Calculated properties

With r²SCAN+rVV10, we obtain for a 3-atom magnesium cluster adsorbed on the α-cristobalite SiO₂(101) surface bearing 2.4 trimethylsiloxy and 2.4 OH groups per nm² (lowest-energy 3D or upright configuration) (remark: may include a change of the surface itself; an atom lies within the surface) a shortest Mg-Mg distance in the cluster of 3.07 Å, a nearest-neighbour distance to surface O of 2.16 Å, a total Bader charge of the cluster of 0.38 e, a net Hirshfeld spin moment of the cluster of 0.0 Bohr magnetons and an E_adh, frozen free-cluster reference (positive = bound) of 0.65 eV.

Calculations on an adsorbed magnesium cluster of 2 atoms on the clean W-terminated WC(0001) surface (lowest-energy 3D or upright configuration) with r²SCAN+rVV10 (remark: the heaped form may be barely stable, or a saddle) yield a shortest Mg-Mg distance in the cluster of 3.02 Å, a nearest-neighbour distance to surface W of 2.91 Å, a total Bader charge of the cluster of 1.10 e, a net Hirshfeld spin moment of the cluster of 0.4 Bohr magnetons and an E_adh, frozen free-cluster reference (positive = bound) of 2.56 eV.

With r²SCAN+rVV10, we obtain for Mg_6/h-BN monolayer (lowest-energy 2D structure, lying flat) a shortest Mg-Mg distance in the cluster of 3.10 Å, a nearest-neighbour distance to surface N of 3.62 Å, a total Bader charge of the cluster of 0.25 e, a net Hirshfeld spin moment of the cluster of 0.0 Bohr magnetons and an E_adh, frozen free-cluster reference (positive = bound) of 0.90 eV.

Calculations on magnesium cluster (n = 2) on a bare GaAs(110) substrate (lowest-energy 2D structure, lying flat) with r²SCAN+rVV10 yield a shortest Mg-Mg distance in the cluster of 3.04 Å, a nearest-neighbour distance to surface Ga of 2.58 Å, a total Bader charge of the cluster of 2.55 e, a net Hirshfeld spin moment of the cluster of 0.0 Bohr magnetons and an E_adh, frozen free-cluster reference (positive = bound) of 2.88 eV.